With r2SCAN, we obtain for orthorhombic NbW2 [Fmmm] an elastic modulus c44 of 141 GPa, an elastic modulus c55 of 103 GPa and an elastic modulus c66 of 92.4 GPa.

Calculations on monoclinic C13H19ClO3 [P2_1] with r2SCAN+rVV10 yield an average Bader charge of C of 0.23 e, an average Bader charge of H of 0.03 e, an average Bader charge of O of -1.13 e and an average Bader charge of Cl of -0.32 e.

With r2SCAN, we obtain for monoclinic KAmHfZrO6 [Cm] an average Bader volume per K atom of 16.5 Å^3, an average Bader volume per Am atom of 19.3 Å^3, an average Bader volume per Hf atom of 9.9 Å^3, an average Bader volume per Zr atom of 10.1 Å^3 and an average Bader volume per O atom of 14.2 Å^3.

Calculations on cubic K4IrH6 [Im-3m] with r2SCAN yield a plasma energy ħω_p of 2.07 eV, a vF,rms of 4.12 ×10⁵ m/s and a product of electrical resistivity ρ and carrier mean free path λ of 48.9 ×10⁻¹⁶ Ω m².

Calculations on rhombohedral Ca2RhGa [R3m] with r2SCAN+rVV10 yield a principal component of the electric field gradient at the rhodium site of 3.12 ×10²¹ V/m², a ηQ(Rh) of 0.00, a principal component of the electric field gradient at the gallium site of 11.4 ×10²¹ V/m², a ηQ(Ga) of 0.00, a Ga quadrupolar coupling constant CQ (absolute value) of 47.3 MHz and a max. NQR freq. (Ga) of 23.7 MHz.

Calculations on triclinic NiP2O7 [P-1] with r2SCAN+U yield an effective mass of electrons of 0.91 mₑ.

With r2SCAN+U shifted to the HSE06 gap, we obtain for rhombohedral Mo2O3 [R-3c] a long-wavelength refractive index of 2.50, an electronic contribution to the dielectric constant of 6.27, an index of refraction at 589 nm of 2.68, a double refraction at long wavelengths of 0.044, a birefringence at 589 nm of 0.051 and a constringence of 8.9.

With r2SCAN, we obtain for hexagonal Nb6NiGa2 [P-62m] a bare Drude plasma energy of 2.86 eV, a lowest of the three principal unscreened plasma energies of 1.96 eV, a lowest plasmon excitation energy of 19.40 eV, a solar absorptance of an opaque sample of 40 %, a visible light transmittance of a 10 nm film of 17 % and a hyperbolic bandwidth of 0.00 eV.

Calculations on Pt5InAs [P4/mmm] with r2SCAN yield a principal component of the electric field gradient at the indium site of 0.39 ×10²¹ V/m², a ηQ(In) of 0.00, an In quadrupolar coupling constant CQ (absolute value) of 7.19 MHz, a max. NQR freq. (In) of 1.20 MHz, a principal component of the electric field gradient at the arsenic site of 2.53 ×10²¹ V/m² and a ηQ(As) of 0.00.

Calculations on monoclinic La8NiAl2 [C2/m] with r2SCAN yield a bare Drude plasma energy of 2.38 eV, a lowest of the three principal unscreened plasma energies of 2.00 eV, a lowest plasmon excitation energy of 11.23 eV, a plasmonic quality factor −ε1/ε2 at 633 nm of 0.25, a solar absorptance of an opaque sample of 36 % and a visible light transmittance of a 10 nm film of 18 %.

Calculations on tetragonal LiCoAs [P4/nmm] with r2SCAN yield a max. atomic-sphere spin moment ms of 0.85 μB.

Calculations on TiFe6Ga [P4/mmm] with r2SCAN yield a Ga quadrupolar coupling constant CQ (absolute value) of 0.452 MHz and a max. NQR freq. (Ga) of 0.226 MHz.

With r2SCAN + spin-orbit coupling, we obtain for orthorhombic Cs2SnP2 [Ibam] a SOC-induced valence-band spin splitting of 0.00 meV, a spin-splitting parameter α of the valence band of 0.00 eV Å, a conduction-band spin splitting of 0.00 meV and a conduction-band spin-splitting coefficient α of 0.00 eV Å.

With r2SCAN, we obtain for orthorhombic HfPd3Au2 [Cmmm] an absorptive part of the interband relative permittivity at 0.5 eV of 22, an absorptive part of the interband relative permittivity at 0.75 eV of 20, an absorptive part of the interband relative permittivity at 1 eV of 22, an absorptive part of the interband relative permittivity at 1.25 eV of 27, an absorptive part of the interband relative permittivity at 1.5 eV of 25 and an absorptive part of the interband relative permittivity at 2 eV of 23.

Calculations on cubic BiMg2O4 [Fd-3m] with r2SCAN yield a plasma energy ħω_p of 0.40 eV, a vF,rms of 1.42 ×10⁵ m/s and a product of electrical resistivity ρ and carrier mean free path λ of 512 ×10⁻¹⁶ Ω m².

Calculations on trigonal LaAlMoO6 [P312] with r2SCAN yield a shortest Al–O bond length of 1.90 Å, a shortest Mo–O bond length of 1.91 Å and a shortest La–O bond length of 2.45 Å.